formula, symmetry, case, observed, functional, remark, result
monoclinic Ag2TeS3, Cc, -, -, vdW-DF2, doubtful: it includes the strain energy of another functional's geometry, ΔHf -0.1 eV per atom
rhombohedral sodium yttrium thallium chloride (NaYTl2Cl6), R-3, -, -, PET-OMat-S (machine-learned potential), -, atomic volume 31 Å^3/atom
V3Se4, C2/m, -, -, PBEsol+DMFT, -, highest long-lived on-site d-electron moment in the paramagnetic (PM) phase 2.389 μB; max. instantaneous d moment 2.724 μB
monoclinic Ge6Si3C, Cm, -, -, r2SCAN+SOC, -, DOS near EF (about ±0.4 eV) 0.051 states/eV per atom
orthorhombic barium titanium lead oxide (Ba3Ti2PbO9), Amm2, "neutral Ba monovacancy (V_Ba) (site 2 of 2), 30-atom supercell", -, HSE06, -, calculated max. energy gap near EF 0.552 eV; calculated HOMO-LUMO energy gap ΔEHL 0.000 eV; net spin magnetisation per cell 2 μB; maximum atom-resolved spin moment 0.578 μB
alpha-vanadia, Pmmn, "vanadium-site Mn (Mn_V), 25% Mn doping", -, PBEsol+DMFT, -, highest long-lived on-site d-electron moment in the paramagnetic (PM) phase 1.842 μB; max. instantaneous d moment 2.350 μB
orthorhombic yttrium scandium indium nitride (YSc2In3N6), Pmm2, "In-site Ge (Ge_In) (site 1 of 3), 1 out of 6", -, optB86b-vdW, -, calculated max. energy gap near EF 0.754 eV; calculated HOMO-LUMO energy gap ΔEHL 0.000 eV
tetragonal Pb7SeTe6, I4/mmm, "neutral Pb-on-Te antisite defect (Pb_Te) (site 2 of 3), 28-atom supercell", -, r²SCAN, -, calculated HOMO-LUMO energy gap ΔEHL 0.000 eV
tetragonal Ca-Y-In compound CaYIn6, P4/mmm, "Y-site Sr (Sr_Y), 1 out of 4", -, PET-MAD-S 1.6 (machine-learned potential), -, substitution energy E_sub 0.6 eV
tetragonal Hf-Zr-Ag compound HfZr4Ag, P4/mmm, -, -, r²SCAN, -, DOS near EF (about ±0.4 eV) 1.054 states/eV per atom
monoclinic Sr-Y-Ni-Ga compound SrY2Ni4Ga2, C2/m, "neutral Ni monovacancy (V_Ni) (8-fold site), 27-atom cell, chemical potentials of the pure elements", -, PBEsol, -, formation energy E_f 0.9 eV
tetragonal La-Zn-In compound La3ZnIn2, P4/mmm, "(110) surface plane, 10.6 Å thick", -, BLYP, doubtful: it includes the strain energy of another functional's geometry, surface energy per unit area 0.6 J/m2
TaNb4Ru5, P4/m, "(110) surface, 10.1 Å film", -, PBEsol, -, surface energy per unit area 2.7 J/m2
InZr5N4, C2/m, -, -, PET-MAD-S 1.6 (machine-learned potential), -, Debye temperature from elastic constants 438.0 K
tetragonal Pt-Cu compound PtCu4, I4/m, "(001) surface plane, 5.5 Å thick", -, PET-OMAD-S (machine-learned potential), -, surface energy per unit area 1.9 J/m2
TiSe, P-6m2, -, -, r²SCAN, -, a 3.418 Å; unit-cell parameter c 3.380 Å; mass density 6.159 g/cm^3; average nearest-neighbour interatomic distance 2.598 Å; shortest nearest-neighbor distance 2.598 Å
orthorhombic cesium sodium fluoride (CsNa2F3), Immm, "(010) surface plane, 6.9 Å thick", -, HSE06, -, average nearest-neighbour interatomic distance 2.359 Å; height difference between the highest and lowest nuclei in the film 4.614 Å; shortest nearest-neighbor distance 2.184 Å
monoclinic Fe-Sn compound Fe6Sn, C2/m, -, -, r²SCAN, -, a 7.228 Å; cell length b 4.177 Å; unit-cell parameter c 6.469 Å; mass density 8.318 g/cm^3; average nearest-neighbour interatomic distance 2.427 Å; mean separation ⟨d⟩ between tin and its 14 closest neighbors 2.771 Å
monoclinic niobium titanium carbide (Nb2Ti3C5), C2/m, "(110) surface plane, 8.7 Å thick", -, r2SCAN+D3(BJ)-ATM, -, surface energy per unit area 4.0 J/m2
rhombohedral Y8ZnTe4Se3, R-3m, "neutral Te monovacancy (V_Te) (site 1 of 2), 32-atom cell, chemical potentials of the pure elements", -, PET-MAD-S 1.6 (machine-learned potential), -, formation energy E_f 4.1 eV
Ba2MgGe2O7, P-421m, "B substituting for Ge, 1 in 4", -, PBEsol, -, net spin magnetisation per cell 1 μB; maximum atom-resolved spin moment 0.415 μB
cubic copper platinum antimonide (CuPtSb), F-43m, "(110) surface plane, 12.9 Å thick", -, HSEsol, -, work function 4.9 eV
RhPoBr, C2/m, "sheet, 1 layer", -, BEEF-vdW, -, CBM depth below vacuum 4.3 eV
orthorhombic Ga3AlP3Sb, Amm2, "Al-site Ti (Ti_Al), 1 out of 4", -, PBEsol, "doubtful: the moment doesn't fit the electron count, so bands are partly filled on this k-mesh", net spin magnetisation per cell 0.795 μB; maximum atom-resolved spin moment 0.494 μB
α-quartz silicon(IV) oxide, -, "Si-site vanadium, 1 out of 9", -, WC, -, net spin magnetisation per cell 1 μB; maximum atom-resolved spin moment 0.685 μB
Fe6Co6NiPt, Amm2, -, -, r²SCAN, -, atomic volume 12 Å^3/atom
triclinic Al21Si2P10As9, P1, short dopant–dopant distance, -, LDA, doubtful: it includes the strain energy of another functional's geometry, E(pair) − E(isolated defects) -0.476 eV
tetragonal La-Y-In-Ga compound LaYInGa, P4mm, -, -, HSE06, doubtful: it includes the strain energy of another functional's geometry, ΔHf -0.6 eV per atom
cubic zirconium nickel germanide (Zr4Ni7Ge6), Im-3m, "neutral Zr monovacancy (V_Zr), 34-atom cell, chemical potentials of the pure elements", -, PBEsol, -, formation energy E_f 3.0 eV
tetragonal Ba-Ag-Ga compound BaAgGa3, I4mm, "(100) surface plane, 9.0 Å thick", -, BEEF-vdW, -, work function 3.6 eV
HfO2, Pca21, "Br substituting for O (3-fold site), 1 in 16", HfO2 (phase not stated): band gap = 6.0 eV (gate dielectric), evGW@r2SCAN, -, calculated max. energy gap near EF 3.715 eV; calculated HOMO-LUMO energy gap ΔEHL 1.584 eV
Cd2OS, Pnma, "Zn substituting for Cd (4-fold site), 1 in 16", -, HSE06, -, calculated max. energy gap near EF 1.260 eV; calculated HOMO-LUMO energy gap ΔEHL 1.260 eV